Calculated properties

- plasma-free ALD of Mo metal on Mo(110) by successive pulses of Mo(C6H6)(CO)3, O2 and CH3OH, doses: 10 Pa for 2 s then 100 Pa for 10 s then 100 Pa for 10 s, with 5 s purges: a mean-field microkinetic model on optB88-vdW//rev-vdW-DF2 (worse than guessing on published processes) (remark: this model missed its lab check; the model has no sink for the precursor's carbon, so any that stays limits growth; saturation is unsure, as dense layers rebuild the surface; self-limited growth; the precursor alone deposits more if its residues can form a compound; growth that counts as self-limited may still rise with the dose) net Mo deposition per ALD cycle at 400 °C 6.2 atoms/nm²